{"formula": "LuOF", "sg": "P4/nmm", "xc": "r2SCAN+D4", "net magnetic moment μ [μB per atom]": 0.00}